rhombohedral Li8 Nb7 O24 Ta1 in R3 by PBE0 -> ΔEf -2.70 eV per atom
orthorhombic O1 Ru1 Zr3 in Cmcm by DFT (LDA) -> ΔEf -1.47 eV per atom
Ag8MnGa7O16 in C2/m by DFT-r2SCAN -> ΔEf -1.42 eV per atom
hexagonal La7 Pd3 in P63mc by DFT-r2SCAN -> ΔEf -0.53 eV per atom
rhombohedral Ga2 Nd2 Te1 in R-3m by DFT-r2SCAN -> ΔEf -1.23 eV per atom
orthorhombic Ge2 S1 Te2 in Cmc21 by r2SCAN+rVV10 -> ΔEf -0.06 eV per atom
monoclinic C5 Ta5 Zr1 in Cm by DFT-r2SCAN -> ΔEf -0.79 eV per atom
triclinic Ca5 Ge3 O11 in P-1 by r2SCAN+rVV10 -> ΔEf -2.77 eV per atom